baddeleyite (ZrO2), Si_Zr–Ge_Zr complex, charge state -2 | r2SCAN (remark: such values missed their lab check, which had only other elements) | Zr 3d EB(defective) − EB(pristine) in the initial-state picture for an atom 2.6 Å from the defect centre: -0.28 eV | Zr 3d EB(defective) − EB(pristine) in the initial-state picture for an atom 4.5 Å from the defect centre: -0.48 eV | Zr 3d EB(defective) − EB(pristine) in the initial-state picture for an atom 4.7 Å from the defect centre: -0.15 eV